DFT results

Calculations on Mo1 S3 Se1 W1 (P3m1, no. 156) (ε_biax = -1% in the (0001) plane) with PET-MAD-S 1.6+D3(BJ) (machine-learned potential) yield a strain-induced change in total energy of 3.529 meV per atom and a mean in-plane normal stress in the tension-positive convention of -3.001 GPa.
In the lab, Ni (Fm-3m) shows a saturation moment per atom of 0.61 μB (fcc). With WC, we obtain for fcc nickel a net magnetic moment μ of 0.63 Bohr magnetons per atom.
Calculations on B1 In3 N6 Y2 (Pmm2, no. 25) (under an applied pressure of 4 GPa) with PBEsol yield a volume of 12.4 Å^3/atom.
Calculations on Au3 I1 N1 Rb1 (P3m1, no. 156) with PET-OMAD-S (machine-learned potential) yield a bulk elastic modulus of 20 GPa.